First-principles data

monoclinic (P21/c) ZrO2 with Sr on 3.12% of the cation sites and Nb on 6.25% of the cation sites, stress-free, one quasi-random Zr29Nb2SrO64 cell
functional: r2SCAN+rVV10
remark: not checked against measurements
shortest pseudocubic lattice parameter: 5.130 Å
intermediate pseudocubic lattice constant: 5.240 Å
longest pseudocubic axis: 5.284 Å

ZrO2 (polar orthorhombic Pca2₁) doped with Sr on 6.25% of the cation sublattice and charge-balanced by vacancies on 3.12% of O sites, in-plane cell vectors of the polar phase's (111) plane scaled by 0% biaxial strain, own orientation of lowest energy, one special quasi-random Zr30Sr2O62 cell
functional: r2SCAN meta-GGA
remark: not checked against measurements
shortest pseudocubic lattice parameter: 5.079 Å
intermediate pseudocubic lattice constant: 5.150 Å
longest pseudocubic axis: 5.307 Å